formula & functional & remark & result \\
\hline
Cmcm NiB(010) on P63/mmc K3Sb(10-11) & r²SCAN+rVV10 with HSE06 band edges & this method failed a lab check: a barrier's change between two metals on one substrate & electron barrier -0.0614 eV; hole barrier 0.930 eV \\
BP(100) (F-43m) contacted by PtSb(10-11) (P63/mmc) & r²SCAN+rVV10 with HSE06 band edges & this method failed a lab check: a barrier's change between two metals on one substrate & electron barrier 1.10 eV; hole barrier 0.846 eV \\
SnO(001) (P4/nmm)/AlP(100) (F-43m) & r²SCAN+rVV10 & - & work of separation 0.754 J/m²; shortest distance across 2.82 Å; interface dipole -1.20 eV \\
In2Si2O7(110) (C2/m)/LaSeF(10-10) (P63/mmc) & r²SCAN+rVV10 & - & work of separation 0.863 J/m²; shortest distance across 2.04 Å; interface dipole 0.897 eV \\
HoHg(100) (Pm-3m)/Cu(100) (Fm-3m), fit 3 & r²SCAN+rVV10 & - & work of separation 3.27 J/m²; shortest distance across 2.88 Å; contact potential -1.18 eV \\
I41/a CaWO4(001) on P-43m Cu3NbS4(110), fit 2 & r²SCAN+rVV10 & - & shortest distance across 1.88 Å \\
NbSe2(0001) (P63/mmc)/Ag3AsS4(110) (Pmn21) & r²SCAN+rVV10 & - & shortest distance across 2.68 Å; interface dipole 0.0555 eV \\
GeO2(100) (P42/mnm) contacted by Na(100) (Im-3m), fit 2 & r²SCAN+rVV10 with HSE06 band edges & this method failed a lab check: a barrier's change between two metals on one substrate & electron barrier -0.437 eV; hole barrier 4.19 eV \\
RbF(100) (Fm-3m) deposited on RbBr(100) (Fm-3m) & r²SCAN+rVV10 with HSE06 band edges & - & valence offset (film less substrate) -1.16 eV; conduction offset (film less substrate) 1.22 eV \\
Ag(111) (Fm-3m)/BaCu2O2(100) (I41/amd) & r²SCAN+rVV10 & - & shortest distance across 2.47 Å; interface dipole 1.43 eV \\
SrH2(001) (Pnma)/TiO2(110) (P42/mnm) & r²SCAN+rVV10 & - & work of separation 1.01 J/m²; shortest distance across 1.84 Å; interface dipole -1.75 eV \\
La2Si2O7(001) (P21/c) deposited on La2O3(0001) (P-3m1) & r²SCAN+rVV10 with HSE06 band edges & - & valence offset (film less substrate) -0.799 eV; conduction offset (film less substrate) 0.875 eV \\
PbZrO3(001) (Pbam) deposited on BaWO4(001) (I41/a) & r²SCAN+rVV10 with HSE06 band edges & - & valence offset (film less substrate) 2.28 eV; conduction offset (film less substrate) -0.401 eV \\
P63/mmc Cr2AlC(0001) on R3m GeTe(11-20), fit 2 & r²SCAN+rVV10 with HSE06 band edges & this method failed a lab check: a barrier's change between two metals on one substrate & electron barrier 0.187 eV \\
Mo3Si on InAs(110) & r²SCAN with HSE06 band edges & this method failed a lab check: a barrier's change between two contacts on one III–V crystal; this method failed a lab check: a barrier's change between two nitrides or other such compounds on Si or Ge & electron barrier -0.607 eV; hole barrier 0.857 eV \\
MoO3(100) (Pnma)/ZnTe(100) (F-43m) & r²SCAN+rVV10 & - & work of separation 0.327 J/m²; shortest distance across 2.01 Å; interface dipole 1.48 eV \\